Simulation summary

At the PBEsol level, Cs2Sn2O3 (R-3m) shows a ΔEf of -1.5 eV atom⁻¹.
At the BEEF-vdW level, a (11-20) slab of ordered AlP0.5As0.25Sb0.25 (No. 156) (6.0 Å thick) (remark: doubtful: it includes the strain energy of another functional's geometry) shows a surface energy γ of 0.7 J m-2.
At the PBEsol level, a neutral vacancy on the nitrogen sublattice (V_N) in Ti5Ge3N (No. 193) (relative to the pure elements, supercell of 36 atoms) shows an E_form of 2.9 eV.
According to OFR2, an antimony dopant on a germanium site (Sb_Ge) in Ag2MgGeS4 (No. 31) (substituted fraction x = 1/4) (remark: doubtful: it includes the strain energy of another functional's geometry) has a substitution energy E_sub of 1.5 eV.